Within HSE06-D3(BJ)//r2SCAN+rVV10, the etch step (*O)3Si(NH2) + H2O(g) → (*O)3Si(OH) + NH3(g) (H2O replacing NH2) on hydroxylated (101) face of α-cristobalite (SiO₂) bearing 4.9 Q³ silanols per nm² (1.63 nm² cell) is found to have a theoretical band gap of the thin slab before the reaction step, including surface states of 6.96 eV, a slab valence band maximum (VBM) including surface states, relative to vacuum, before reaction of -8.25 eV, a vacuum-aligned LUMO level of the starting slab of -1.28 eV, a theoretical Eg (thin slab with surface states, after the step, any gaseous product desorbed) of 7.56 eV, an E_HOMO − E_vac of the slab (after the step, any gaseous product desorbed) of -8.99 eV and a vacuum-aligned lowest unoccupied level of the product slab, free of gaseous products of -1.43 eV.
Within HISS, H interstitial in amorphous InGaZnO₄ (remark: a learned potential made the glass; leaves out levels buried in the valence band) is found to have a σ of the occupied KS level of H over sites, charge -1 of 0.25 eV.